DFT results

HSE06 on r2SCAN geometries run on amorphous mixed oxide of indium, gallium and zinc in the atomic proportions 1:1:4, Zn atom (bonded to 4 O at 1.88 to 2.08 Å) (the highest in coupling of 3 such), undefected host, quenched structure no. 2 (remark: such values missed their lab check; a learned potential made the glass) finished: C_Q (e²qQ/h) of ⁶⁷Zn = 23.1 MHz